Calculated properties

- Hf2Mn3Ga (space group P63/mmc): HSE06 (remark: doubtful: it includes the strain energy of another functional's geometry) heat of formation 0.62 eV atom⁻¹
- rhombohedral barium strontium copper arsenide (BaSr2Cu3As3) (space group R32): MS2 (remark: doubtful: it includes the strain energy of another functional's geometry) heat of formation -0.77 eV atom⁻¹
- orthorhombic Cd2S3SeZn2 (space group Pmm2): HSE06 heat of formation -0.82 eV atom⁻¹
- monoclinic silver gold indium antimonide (Ag2Au6InSb) (space group C2): vdW-DF-cx heat of formation -0.03 eV atom⁻¹
- tetragonal lanthanum copper nickel germanide (LaCuNiGe2) (space group I-4m2): WC (remark: doubtful: it includes the strain energy of another functional's geometry) heat of formation -0.62 eV atom⁻¹
- tetragonal lanthanum oxide bromide (space group P4/nmm): r2SCAN heat of formation -3.40 eV atom⁻¹
- TiSn4S9Se (space group Cm): PET-OMat-S+D3(BJ) (machine-learned potential) heat of formation -0.66 eV atom⁻¹
- monoclinic indium gallium aluminum antimonide (InGa4AlSb6) (space group Cm): PET-MAD-S 1.6 (machine-learned potential) heat of formation -0.22 eV atom⁻¹